DFT results

According to HSE06, trigonal dizirconium carbide (Zr2C) in P-3m1, trigonal has a density of electronic states g(E) within roughly 0.4 eV on either side of the Fermi level of 0.516 states/eV per atom.